{"formula": "Ti diffusion along the Σ7 (21-30)[0001] symmetric tilt grain boundary in hcp Ru", "xc": "DFT-PBEsol", "remark": "the same calculation in r2SCAN missed its lab check", "activation enthalpy of diffusion in the [4-510] direction, including any defect formation enthalpy [eV]": 4.10}